DFT results

Mg2CdZnO4 in P4/mmm, chlorine-on-oxygen substitution (ClO) (next to 2 Cd and 4 Mg), on 1 of 16 sublattice sites; r2SCAN; substitution energy E_sub 4.51 eV